[r2SCAN] N5Ta4 (space group I4/m), interstitial vanadium diffusion: Bader charge of V (in the lowest state) = 1.45 e, magnetic moment of V (in the lowest state) = 1.73 μB, relaxation volume (in the lowest state) = 4.1 Å³, shortest V-N distance (in the lowest state) = 2.16 Å
[r2SCAN] vanadium in place of an tantalum atom in amorphous Ru37Ta37N26, mean over sites (remark: a learned potential made the glass): Bader charge of V = 1.36 e, Bader volume of V = 9.8 Å³, magnetic moment of V = 0.6 μB, distance from V to its nearest atom = 1.98 Å
[r2SCAN] Ni3Si (space group Pm-3m), added V atom, having taken the site of one Ni, which it pushed off: Bader charge of V = 1.16 e, magnetic moment of V = 1.04 μB, relaxation volume = 22.7 Å³, shortest V-Ni distance = 2.46 Å, shortest V-Si distance = 2.60 Å
[r2SCAN] B2Zr (space group P6/mmm), vanadium diffusion via vacancies, on Zr's site, paired with a vacancy of Zr: Bader charge of V (at the transition state) = 1.04 e, magnetic moment of V (at the transition state) = 0.35 μB, relaxation volume (at the transition state) = -3.8 Å³, shortest V-B distance (at the transition state) = 2.36 Å, shortest V-Zr distance (at the transition state) = 2.60 Å
[r2SCAN] MoN (space group Pnma), interstitial V: Bader charge of V = 1.14 e, magnetic moment of V = 0 μB, relaxation volume = 15.2 Å³, shortest V-N distance = 1.87 Å, shortest V-Mo distance = 2.35 Å
[r2SCAN] added V atom in a-Si3N4, charge +4, mean over cells' lowest sites (remark: a learned potential made the glass; charge or spin leaves the guest in some cells; the guest binds to a flaw of the glass in some cells): Bader charge of V = 1.89 e, net spin moment = 1 μB
[r2SCAN] V on Zr's site in amorphous ZrB2, mean over sites (remark: a learned potential made the glass): Bader charge of V = 1.05 e, Bader volume of V = 11.2 Å³, magnetic moment of V = 0.3 μB, distance from V to its nearest atom = 2.23 Å
[r2SCAN] Si2V (space group P6222), C40 structure: Bader charge of V (on the site beside 10 Si) = 0.85 e, Bader charge of Si (on the site beside 5 Si and 5 V) = -0.42 e